Q: What does DFT (PBEsol) give for RuPtNi₂Al₂ in P4mm, No. 99 (remark: without LO-TO splitting)?
A: The highest phonon wavenumber at q = 0 (without LO–TO splitting) is 341 cm-1.

Task: estimate the r2SCAN meta-GGA result for cadmium replacing copper in CuIn₂PSe₂ in I4̄m2, No. 119 (1-in-5 replacement).
Answer: theoretical energy separation between the highest filled and lowest empty states 0.000 eV

Q: What does r2SCAN meta-GGA give for a (100) film of Pd7In (about 8 Å thick, with Cd for the outermost In)?
A: The D(E) averaged from about 0.2 eV below to about 0.2 eV above EF is 1.326 states/eV per atom.

Q: What does optB88-vdW give for the (110) face of ordered Hf₀.₂Ti₀.₈C in I4/mmm, No. 139 (slab thickness = 6.6 Å)?
A: The theoretical bandgap energy is 0.0 eV.

Task: estimate the HSE12s result for YScCu in P4/nmm, No. 129.
Answer: D(E) averaged from about 0.4 eV below to about 0.4 eV above EF 0.918 states/eV per atom

Task: estimate the DFT (PBEsol) result for S substituting for N (site 2 of 2) in Ga6N2PAs3 in P1 (1 in 4).
Answer: D(E) averaged from about 0.4 eV below to about 0.4 eV above EF 0.103 states/eV per atom

Q: What does DFT (PBEsol) give for Mn2NbGe in Ama2?
A: The crystal density is 8.867 g/cm^3, the average nearest-neighbor distance is 2.380 angstrom, the lattice parameter along the a axis is 4.713 angstrom, the cell parameter along the b axis is 6.590 angstrom, the cell length c is 6.642 angstrom and the mean separation ⟨d⟩ between manganese and its 14 closest neighbors is 2.726 angstrom.

Task: estimate the DFT-LDA result for the (100) surface of Y3Sc2InN6 in C2/m (10.0 Å film).
Answer: electron affinity χ 2.8 eV

Q: What does r2SCAN meta-GGA give for Ti₃Sn in I4/mmm, No. 139?
A: The enthalpy of formation is -0.3 eV per atom.

Task: estimate the HSE06 hybrid DFT result for Hg substituting for Zn (site 1 of 2) in Mg2CdZn2O5 in Imm2 (1 in 10).
Answer: substitution energy E_sub 2.9 eV

Task: estimate the optPBE-vdW result for zirconium replacing hafnium (6-fold site) in Hf₅Si₄ in P4₁2₁2, No. 92 (1-in-20 replacement).
Answer: D(E) averaged from about 0.4 eV below to about 0.4 eV above EF 0.517 states/eV per atom

Task: estimate the r2SCAN meta-GGA result for iridium replacing tin in SrSnO₃ in Imma, No. 74 (1-in-6 replacement) (remark: doubtful).
Answer: theoretical maximum bandgap in the neighbourhood of the Fermi energy 0.861 eV
Experimentally, undoped SrSnO3 (perovskite, Pnma) has an optical gap of 4.06 eV.

Task: estimate the SOGGA result for the (10-11) surface of RhPt4 in R-3m (9.5 Å film) (remark: doubtful: it includes the strain energy of another functional's geometry).
Answer: surface energy γ 2.4 J m⁻²

Q: What does HISS give for the (100) face of VW₈ in I4/mmm, No. 139 (slab thickness = 9.4 Å)?
A: The work function Φ is 4.1 eV.

Q: What does optB88-vdW give for a sheet of PtSSe in Cm (2 layers) (remark: doubtful)?
A: The electron affinity χ is 4.9 eV.

Q: What does BEEF-vdW give for the (001) face of ScIrGa₂ in P2₁/m, No. 11 (slab thickness = 9.6 Å)?
A: The D(E) averaged from about 0.2 eV below to about 0.2 eV above EF is 0.499 states/eV per atom.

Q: What does MACE-MPA-0 (machine-learned potential) give for neutral ruthenium on the scandium site (next to 1 Ga, 7 Ru and 6 Sc) in Sc₄Ru₃Ga in R3̄m, No. 166 (32-atom cell, chemical potentials of the pure elements)?
A: The defect formation enthalpy ΔHf is 2.3 eV.

Q: What does r2SCAN+SOC give for a two-dimensional (2D) nanosheet of MgZnBi?
A: The theoretical energy separation between the highest filled and lowest empty states is 0.000 eV.

Task: estimate the GW (G0W0 from r2SCAN) result for β-Al₂TiO₅ in Cmcm, No. 63.
Answer: theoretical maximum bandgap in the neighbourhood of the Fermi energy 5.661 eV and theoretical energy separation between the highest filled and lowest empty states 5.661 eV

Q: What does r2SCAN meta-GGA give for a thin film exposing the (100) face of MgSnP (≈9-Å-thick layer with the outermost Mg substituted by In, indices in the ordered crystal's lattice basis) (remark: doubtful)?
A: The D(E) averaged from about 0.2 eV below to about 0.2 eV above EF is 0.540 states/eV per atom.

Task: estimate the HSE06 hybrid DFT result for a thin film exposing the (110) face of La₂AuGe (≈10-Å-thick layer with the outermost La substituted by Lu, indices in the ordered crystal's lattice basis).
Answer: theoretical bandgap energy 0.0 eV

Q: What does r2SCAN meta-GGA give for the (010) face of Ti₃C₂O in C2/m, No. 12 (slab thickness = 4.5 Å)?
A: The work function Φ is 3.3 eV.

Q: What does HSE06 hybrid DFT give for ErAgW₂O₈ in C2/m, No. 12 (remark: doubtful)?
A: The theoretical maximum bandgap in the neighbourhood of the Fermi energy is 4.415 eV.

Q: What does r2SCAN meta-GGA give for Sc₅GaN₆ in C2/m, No. 12?
A: The volume is 11 A^3/atom.